Simulation summary

Within PBE, WCrN2 (P-6m2) (remark: not the ground state) is found to have a volume of 9.5 Å³ per atom.

Within r²SCAN+D3(BJ), NbMo3Se8 (Pmm2) (-1.5% uniaxial strain along [001]) is found to have a calculated VBM–CBM gap of 0.00 eV.